DFT results

With WC, we obtain for orthorhombic MgSiO3 perovskite (remark: doubtful: it includes the strain energy of another functional's geometry) a total-energy difference E − E_Pbcn of 65.18 meV per atom.

With r2SCAN, we obtain for TiO2(B) (C2/m) (remark: doubtful: it includes the strain energy of another functional's geometry) a total-energy difference E − E_Pbcn of -2.12 meV per atom.